Computed values

With r2SCAN, we obtain for a ScB4(100) slab in P4/mbm, no. 127 (6.9 Å thin film) a work function of 4.27 eV.
With Stillinger-Weber (force field), we obtain for Cd2ZnS2Te in P3m1, no. 156 (remark: without LO-TO splitting) a highest optical phonon frequency at Γ of 408 cm-1.